Calculated properties

When the (650) surface of Ir in Fm-3m (unreconstructed, vicinal to (110)) is calculated with r2SCAN+rVV10 on rescaled PBEsol geometries (remark: not checked against measurements), the work function is 5.00 eV. In the lab, Ir (phase not stated) shows a work function of 5.4 eV (Richardson work function, thermionic emission).